Calculated properties

TiSi2 (Cmcm), Rh migration by the vacancy mechanism, on Si's site, paired with a vacancy of Si, axes a < c < b, rich limits set by the pure elements or spontaneous vacancies, ignoring other compounds / optB86b-vdW on r2SCAN geometries (remark: the same calculation in r2SCAN missed its lab check; diffusion in real samples may be far faster) / E$_a$ for diffusion, equilibrium c$_v$, Ti-rich: 1.26 eV / E$_a$ for diffusion, equilibrium c$_v$, Si-rich: 2.11 eV
hafnium(IV) carbide (Fm$\bar{3}$m), Ca diffusing by the vacancy mechanism, substitutional on the Hf site, paired with a Hf vacancy, chemical potentials limited by the elemental phases or spontaneous vacancy formation, competing compounds neglected / PBEsol on r2SCAN geometries (remark: the same calculation in r2SCAN missed its lab check; an upper bound; a lower path may be missing; diffusion in real samples may be far faster) / E$_a$ for diffusion, equilibrium c$_v$, Hf-rich: 11.78 eV / E$_a$ for diffusion, equilibrium c$_v$, C-rich: 10.56 eV
niobium disilicide (P6$_2$22), Ru diffusing by the vacancy mechanism, substitutional on the Nb site, paired with a Nb vacancy, chemical potentials limited by the elemental phases or spontaneous vacancy formation, competing compounds neglected / PBEsol on r2SCAN geometries (remark: the same calculation in r2SCAN missed its lab check; an upper bound; diffusion in real samples may be far faster) / E$_a$ for diffusion, equilibrium c$_v$, Nb-rich: 8.65 eV / E$_a$ for diffusion, equilibrium c$_v$, Si-rich: 6.68 eV
VN (P-6m2), Zn migration by the vacancy mechanism, on V's site, paired with a vacancy of V, rich limits set by the pure elements or spontaneous vacancies, ignoring other compounds / RPBE on r2SCAN geometries (remark: the same calculation in r2SCAN missed its lab check; a structure wasn't relaxed in its final electronic state; diffusion in real samples may be far faster) / E$_a$ for diffusion, equilibrium c$_v$, V-rich: 6.03 eV / E$_a$ for diffusion, equilibrium c$_v$, N-rich: 4.08 eV
tungsten monocarbide (P$\bar{6}$m2), Ir diffusing by the vacancy mechanism, substitutional on the C site, paired with a C vacancy, chemical potentials limited by the elemental phases or spontaneous vacancy formation, competing compounds neglected / RPBE on r2SCAN geometries (remark: the same calculation in r2SCAN missed its lab check; diffusion in real samples may be far faster) / E$_a$ for diffusion, equilibrium c$_v$, W-rich: 4.48 eV / E$_a$ for diffusion, equilibrium c$_v$, C-rich: 4.89 eV
Ti$_2$AlC (P6$_3$/mmc), W diffusing by the vacancy mechanism, initial configuration W on Al site plus V(Al), ground-state pair has W shifted to the Ti site / r²SCAN (remark: this method missed its lab check; diffusion in real samples may be far faster) / diffusion activation energy at the equilibrium vacancy concentration, bulk Al reference: 3.85 eV
NbAl3 (I4/mmm), Mn migration by the vacancy mechanism, on Al's site, paired with a vacancy of Al, rich limits set by the pure elements or spontaneous vacancies, ignoring other compounds / optB86b-vdW on r2SCAN geometries (remark: the same calculation in r2SCAN missed its lab check; diffusion in real samples may be far faster) / E$_a$ for diffusion, equilibrium c$_v$, Nb-rich: 2.87 eV / E$_a$ for diffusion, equilibrium c$_v$, Al-rich: 3.43 eV
zirconium(IV) carbide (Fm$\bar{3}$m), Na diffusing by the vacancy mechanism, substitutional on the Zr site, paired with a Zr vacancy, chemical potentials limited by the elemental phases or spontaneous vacancy formation, competing compounds neglected / optB86b-vdW on r2SCAN geometries (remark: the same calculation in r2SCAN missed its lab check; diffusion in real samples may be far faster) / E$_a$ for diffusion, equilibrium c$_v$, Zr-rich: 10.28 eV / E$_a$ for diffusion, equilibrium c$_v$, C-rich: 9.09 eV
ScAl (Pm$\bar{3}$m), Cu diffusing by the vacancy mechanism, substitutional on the Al site, paired with an Al vacancy, chemical potentials limited by the elemental phases or spontaneous vacancy formation, competing compounds neglected / optB86b-vdW on r2SCAN geometries (remark: the same calculation in r2SCAN missed its lab check; the whole cell distorts, so it may depend on the cell's size; diffusion in real samples may be far faster) / E$_a$ for diffusion, equilibrium c$_v$, Sc-rich: 3.06 eV / E$_a$ for diffusion, equilibrium c$_v$, Al-rich: 4.01 eV
tantalum(III) nitride (P$\bar{6}$2m), vanadium diffusing by the vacancy mechanism, substitutional on the Ta site, paired with a Ta vacancy, chemical potentials limited by the elemental phases or spontaneous vacancy formation, competing compounds neglected / optB86b-vdW on r2SCAN geometries (remark: the same calculation in r2SCAN missed its lab check; may not be converged with the cell's size; diffusion in real samples may be far faster) / E$_a$ for diffusion, equilibrium c$_v$, Ta-rich: 6.71 eV / E$_a$ for diffusion, equilibrium c$_v$, N-rich: 4.03 eV
NiAl (Pm-3m), Ir migration by the vacancy mechanism, on Ni's site, paired with a vacancy of Ni, rich limits set by the pure elements or spontaneous vacancies, ignoring other compounds / r²SCAN (remark: this method missed its lab check; diffusion in real samples may be far faster) / E$_a$ for diffusion, equilibrium c$_v$, Ni-rich: 4.54 eV / E$_a$ for diffusion, equilibrium c$_v$, Al-rich: 3.48 eV
TaC (Fm-3m), Hf migration by the vacancy mechanism, on Ta's site, paired with a vacancy of Ta, rich limits set by the pure elements or spontaneous vacancies, ignoring other compounds / r²SCAN (remark: this method missed its lab check; diffusion in real samples may be far faster) / E$_a$ for diffusion, equilibrium c$_v$, Ta-rich: 8.20 eV / E$_a$ for diffusion, equilibrium c$_v$, C-rich: 7.57 eV
zirconium(III) nitride (Fm$\bar{3}$m), Be diffusing by the vacancy mechanism, substitutional on the Zr site, paired with a Zr vacancy, chemical potentials limited by the elemental phases or spontaneous vacancy formation, competing compounds neglected / RPBE on r2SCAN geometries (remark: the same calculation in r2SCAN missed its lab check; diffusion in real samples may be far faster) / E$_a$ for diffusion, equilibrium c$_v$, Zr-rich: 4.58 eV / E$_a$ for diffusion, equilibrium c$_v$, N-rich: 2.61 eV
ruthenium monosilicide (Pm$\bar{3}$m), Cr diffusing by the vacancy mechanism, substitutional on the Ru site, paired with a Ru vacancy, chemical potentials limited by the elemental phases or spontaneous vacancy formation, competing compounds neglected / RPBE on r2SCAN geometries (remark: the same calculation in r2SCAN missed its lab check; may not be converged with the cell's size; an upper bound; sensitive to the numerical settings; diffusion in real samples may be far faster) / E$_a$ for diffusion, equilibrium c$_v$, Ru-rich: 4.53 eV / E$_a$ for diffusion, equilibrium c$_v$, Si-rich: 4.06 eV
molybdenum hemicarbide (Pbcn), Ir diffusing by the vacancy mechanism, Mo-site substitution plus Mo vacancy, a < c < b cell convention, element-rich limits at the elemental phases or spontaneous vacancy onset, ignoring other compounds / r²SCAN (remark: this method missed its lab check; diffusion in real samples may be far faster) / E$_a$ for diffusion, equilibrium c$_v$, Mo-rich: 4.72 eV / E$_a$ for diffusion, equilibrium c$_v$, C-rich: 4.46 eV
trimolybdenum silicide (Pm$\bar{3}$n), W diffusing by the vacancy mechanism, substitutional on the Mo site, paired with a Mo vacancy, chemical potentials limited by the elemental phases or spontaneous vacancy formation, competing compounds neglected / PBEsol on r2SCAN geometries (remark: the same calculation in r2SCAN missed its lab check; an upper bound; diffusion in real samples may be far faster) / E$_a$ for diffusion, equilibrium c$_v$, Mo-rich: 5.52 eV / E$_a$ for diffusion, equilibrium c$_v$, Si-rich: 5.03 eV
nickel disilicide (Fm$\bar{3}$m), Ni vacancy diffusion, self-diffusion, rich conditions limited only by precipitation of the pure elements or spontaneous vacancies, not by secondary compounds / r²SCAN (remark: this method missed its lab check; diffusion in real samples may be far faster) / E$_a$ for diffusion, equilibrium c$_v$, Ni-rich: 5.25 eV / E$_a$ for diffusion, equilibrium c$_v$, Si-rich: 4.91 eV
hafnium(III) nitride (Fm$\bar{3}$m), Ge diffusing by the vacancy mechanism, substitutional on the Hf site, paired with a Hf vacancy, chemical potentials limited by the elemental phases or spontaneous vacancy formation, competing compounds neglected / PBEsol on r2SCAN geometries (remark: the same calculation in r2SCAN missed its lab check; diffusion in real samples may be far faster) / E$_a$ for diffusion, equilibrium c$_v$, Hf-rich: 5.24 eV / E$_a$ for diffusion, equilibrium c$_v$, N-rich: 3.34 eV
Mo$_3$Al (Pm$\bar{3}$n), Ni diffusing by the vacancy mechanism, substitutional on the Mo site, paired with a Mo vacancy, chemical potentials limited by the elemental phases or spontaneous vacancy formation, competing compounds neglected / r²SCAN (remark: this method missed its lab check; an upper bound; diffusion in real samples may be far faster) / E$_a$ for diffusion, equilibrium c$_v$, Mo-rich: 5.78 eV / E$_a$ for diffusion, equilibrium c$_v$, Al-rich: 5.43 eV
Ru2Al3 (I4/mmm), Sc migration by the vacancy mechanism, on Ru's site, paired with a vacancy of Ru, rich limits set by the pure elements or spontaneous vacancies, ignoring other compounds / RPBE on r2SCAN geometries (remark: the same calculation in r2SCAN missed its lab check; a structure wasn't relaxed in its final electronic state; an upper bound; diffusion in real samples may be far faster) / E$_a$ for diffusion, equilibrium c$_v$, Ru-rich: 4.81 eV / E$_a$ for diffusion, equilibrium c$_v$, Al-rich: 3.12 eV
IrO2 (P42/mnm), Ti migration by the vacancy mechanism, on Ir's site, paired with a vacancy of Ir, rich limits set by the pure elements or spontaneous vacancies, ignoring other compounds / r²SCAN (remark: this method missed its lab check; a lower path may be missing; diffusion in real samples may be far faster) / E$_a$ for diffusion, equilibrium c$_v$, Ir-rich: 8.61 eV / E$_a$ for diffusion, equilibrium c$_v$, O-rich: 5.75 eV
iridium monosilicide (Pnma), Si vacancy diffusion, self-diffusion, cell setting with b < a < c, chemical potentials bounded by the elemental phases or spontaneous vacancy formation, competing compounds not considered / optB86b-vdW on r2SCAN geometries (remark: the same calculation in r2SCAN missed its lab check; diffusion in real samples may be far faster) / E$_a$ for diffusion, equilibrium c$_v$, Ir-rich: 3.31 eV / E$_a$ for diffusion, equilibrium c$_v$, Si-rich: 4.60 eV
molybdenum monophosphide (P$\bar{6}$m2), Cd diffusing by the vacancy mechanism, substitutional on the P site, paired with a P vacancy, chemical potentials limited by the elemental phases or spontaneous vacancy formation, competing compounds neglected / RPBE on r2SCAN geometries (remark: the same calculation in r2SCAN missed its lab check; diffusion in real samples may be far faster) / E$_a$ for diffusion, equilibrium c$_v$, Mo-rich: 3.19 eV / E$_a$ for diffusion, equilibrium c$_v$, P-rich: 4.45 eV
RuAl (Pm-3m), Rh migration by the vacancy mechanism, on Ru's site, paired with a vacancy of Ru, rich limits set by the pure elements or spontaneous vacancies, ignoring other compounds / r²SCAN (remark: this method missed its lab check; diffusion in real samples may be far faster) / E$_a$ for diffusion, equilibrium c$_v$, Ru-rich: 3.90 eV / E$_a$ for diffusion, equilibrium c$_v$, Al-rich: 2.48 eV